r2SCAN gives NiCu2Zn (P4/mmm) (-1% biaxial strain in the (001) plane) a DOS within ~0.2 eV of E_F of 0.269 states/eV per atom, a Fermi-surface average of v_F of 6.430 10⁵ m/s, an E(ε) − E(0) of 1.545 meV/atom and a half-trace of the in-plane stress tensor (compression negative) of -2.139 GPa.

GFN1-xTB (tight binding) gives ZrGeSi₄N₈ (R3m) (+1% biaxial strain in the (11-20) plane) an E(ε) − E(0) of 2.715 meV/atom and a half-trace of the in-plane stress tensor (compression negative) of 4.418 GPa.

PBE predicts that Ga₈Fe₃Y₃ (Immm) has a volume per atom of 17.5 A^3/atom.

GLLB-SC predicts that ZrSiC₂ (R3m) has a computed bandgap energy of 2.02 eV.